monoclinic diarsenic tritelluride, -1% biaxial strain in the (001) plane by HSE06+D3 -> computed electronic band gap 0.75 eV [lab value: unstrained As2Te3 (monoclinic, C2/m): band gap 1.0 eV (0 K)]